crystal; symmetry; case; functional; density of states within about 0.2 eV of the Fermi level [states/eV per atom]; spin polarisation near the Fermi level [%]; largest spin moment on one atom [μB]
Co2NiCu3; P-3m1; on the lattice of Pt2NiCu3; GGA-PBE; 1.002; -67.53; 1.807